{"compound": "Hf2RuGe2", "space_group": "P4/mbm", "system": "neutral Ru vacancy, 30-atom cell, from the pure elements", "method": "hybrid DFT (HSE06)", "remark": "doubtful: it includes the strain energy of another functional's geometry", "E_f [eV]": 2.7}
{"compound": "tetragonal Ti3TaMn2", "space_group": "P4/mmm", "method": "MACE-MPA-0 (machine-learned potential)", "wavenumber of the lowest-lying optical phonon at the Brillouin zone centre (negative if imaginary) [1/cm]": 79.01}
{"compound": "TlCdSb", "system": "(010)-cut slab, ≈10 Å thick, Tl → Na substitution at the outermost Tl sites", "method": "vdW-DF-C09", "theoretical lowest direct bandgap [eV]": 0.852}
{"compound": "tetragonal WNi14Ga", "space_group": "P4/mmm", "system": "neutral Ni-site vacancy (V_Ni) (site 3 of 5), 32-atom host supercell", "method": "HLE17", "DOS within ~0.4 eV of EF [states/eV per atom]": 1.091, "near-EF spin polarization [%]": -48.63, "net magnetic moment of the simulation cell (spin only) [Bohr magnetons]": 8.561, "largest on-site spin moment [Bohr magnetons]": 0.742}
{"compound": "BaPt2Zn4", "system": "(100)-cut slab, ca. 8 Å thick, in the ordered crystal's own setting, outermost Zn sites occupied by Mg", "method": "hybrid DFT (HSE06)", "work function [eV]": 3.4}
{"compound": "PtNi2CuAl4", "space_group": "Pmmm", "system": "neutral Al-on-Cu antisite, 32-atom cell, from the pure elements", "method": "PET-OMat-S (machine-learned potential)", "E_f [eV]": 0.7}
{"compound": "orthorhombic TiRh6Al5", "space_group": "Cmmm", "system": "neutral Al-site vacancy (V_Al) (site 3 of 3), 36-atom host supercell", "method": "DFT (PBEsol)", "DOS within ~0.4 eV of EF [states/eV per atom]": 0.320}
{"compound": "orthorhombic SrMg5Pd2", "space_group": "Immm", "method": "mBEEF", "theoretical E_gap [eV]": 0.0}
{"compound": "TiRh8", "system": "(110) film, about 11 Å thick ({100} on the underlying cubic axes)", "method": "BLYP", "DOS within ~0.2 eV of EF [states/eV per atom]": 1.388}
{"compound": "monoclinic Sr5N2SeS", "space_group": "Cm", "method": "SG4", "mean atomic volume [A^3/atom]": 25}
{"compound": "hexagonal LaAu2In(11-20) surface", "space_group": "P63/mmc", "system": "12.0 Å thick film", "method": "DFT (r2SCAN)", "work function [eV]": 3.7}
{"compound": "double perovskite Sr2IrCuO6(1 0 0) surface", "system": "5.3 Å thick film", "method": "PBEsol+SOC", "remark": "not the ground state", "EA [eV]": 4.8}
{"compound": "rhombohedral Ta5Nb2C7", "space_group": "R-3m", "method": "WC", "DOS within ~0.4 eV of EF [states/eV per atom]": 0.327}
{"compound": "rhombohedral Sc4TlIn3Se8", "space_group": "R-3m", "method": "DFT (PBEsol)", "second-order elastic constant C44 [GPa]": 31.80, "highest Γ-point phonon frequency of the simulation cell [1/cm]": 270.0, "excess enthalpy over a mechanical mixture of R-3m ScInSe2 and R-3m ScTlSe2 [meV/atom]": 0.824, "νH": 0.254, "aggregate compressional wave velocity VP [km/s]": 3.862, "shear sound speed (polycrystalline) [km/s]": 2.219}
{"compound": "orthorhombic TaV3Pt8Ni4", "space_group": "I222", "method": "PBEsol+DMFT", "largest local d moment surviving at long times in the paramagnet [Bohr magnetons]": 0.522, "largest equal-time local magnetic moment of any d shell [Bohr magnetons]": 1.960, "quasiparticle mass renormalisation": 1.462}
{"compound": "tetragonal Ti5Te4(1 0 1) surface", "space_group": "I4/m", "system": "3.4 Å thick film", "method": "hybrid DFT (HSE06)", "EA [eV]": 4.1}
{"compound": "cubic MoCoGa(1 1 0) surface", "space_group": "F-43m", "system": "9.8 Å thick film", "method": "WC", "theoretical E_gap [eV]": 0.0}
{"compound": "orthorhombic Hf2IrSi2(1 0 0) surface", "space_group": "Immm", "system": "7.5 Å thick film", "method": "DFT (r2SCAN)", "DOS within ~0.2 eV of EF [states/eV per atom]": 0.655}
{"compound": "hexagonal Ba3SnN", "space_group": "P63/mmc", "method": "PET-OMAD-S (machine-learned potential)", "wavenumber of the lowest-lying optical phonon at the Brillouin zone centre (negative if imaginary) [1/cm]": 28.91}
{"compound": "hexagonal Sc6Sn2Si(10-10) surface", "space_group": "P-62m", "system": "13.3 Å thick film", "method": "DFT (r2SCAN)", "mean nearest-neighbour distance [Å]": 2.871, "vertical distance between the film's topmost and bottommost nuclei [Å]": 11.46, "shortest interatomic distance [Å]": 2.740}
{"compound": "tetragonal Y2Pd5Si2", "space_group": "P4/mmm", "system": "Sn replacing Si (Sn_Si), substitution level 1/8", "method": "r2SCAN+SOC", "remark": "doubtful: it includes the strain energy of another functional's geometry", "ΔE_sub [eV]": 1.2}
{"compound": "olivine cobalt(III) phosphate", "system": "Ni replacing Co (Ni_Co), doped with 25% nickel", "method": "DFT (r2SCAN)", "remark": "not the ground state; doubtful: two programs disagree under PBEsol", "net magnetic moment of the simulation cell (spin only) [Bohr magnetons]": 13, "largest on-site spin moment [Bohr magnetons]": 3.029}
{"compound": "MgHgZnS3", "space_group": "Imm2", "method": "HSEsol", "theoretical lowest direct bandgap [eV]": 2.142}
{"compound": "LaBr2 (lanthanum(II) bromide)", "system": "Cl replacing Br (Cl_Br) in a sheet, substitution level 1/24", "method": "DFT (PBEsol)", "ΔE_sub [eV]": -0.3}
{"compound": "monoclinic double perovskite MgLa2HfO6", "method": "SevenNet-0 (machine-learned potential)", "Hill-averaged shear modulus GH [GPa]": 67.23, "aggregate Young's modulus Y (VRH) [GPa]": 173.6, "νH": 0.291}
{"compound": "Zr2GaSb3", "space_group": "P-4m2", "system": "Sn substituting for Ga, 1 in 4", "method": "rVV10", "DOS within ~0.4 eV of EF [states/eV per atom]": 0.409}
{"compound": "tetragonal TaAu4", "space_group": "I4/m", "method": "MACE-MPA-0 (machine-learned potential)", "Hill-averaged shear modulus GH [GPa]": 36.10, "aggregate Young's modulus Y (VRH) [GPa]": 101.2, "second-order elastic constant C11 [GPa]": 216.6, "second-order elastic constant C12 [GPa]": 147.3, "second-order elastic constant C13 [GPa]": 154.2, "second-order elastic constant C33 [GPa]": 201.6}
{"compound": "SrAg2Te2", "space_group": "I4/mmm", "system": "(100) surface, 4.2 Å film", "method": "DFT (PBEsol)", "surface energy [J/m^2]": 0.4}
{"compound": "KNaZnSe2", "system": "(001)-cut slab, ca. 8 Å thick, in the ordered crystal's own setting, outermost Se sites occupied by O", "method": "DFT (r2SCAN)", "E_vac − E_VBM [eV]": 4.1}
{"compound": "orthorhombic Ti2V10Cr3Mo", "space_group": "Pmmm", "method": "PET-OMat-S (machine-learned potential)", "Hill-averaged shear modulus GH [GPa]": 16.68, "aggregate Young's modulus Y (VRH) [GPa]": 48.45, "highest Γ-point phonon frequency of the simulation cell [1/cm]": 284.0, "excess enthalpy over a mechanical mixture of I4/mmm TiV5Mo2 and I4/mmm TiV5Cr2 [meV/atom]": 3.425, "νH": 0.453, "aggregate compressional wave velocity VP [km/s]": 5.413}
{"compound": "monoclinic La2YLuO6", "space_group": "P21/c", "system": "Ba replacing La (Ba_La), substitution level 1/8", "method": "hybrid DFT (HSE06)", "ΔE_sub [eV]": 4.6}
{"compound": "tetragonal Nb2CrMn", "space_group": "P4/mmm", "system": "neutral Cr-on-Nb antisite (Cr_Nb), 32-atom host supercell", "method": "DFT-LDA", "DOS within ~0.4 eV of EF [states/eV per atom]": 0.751}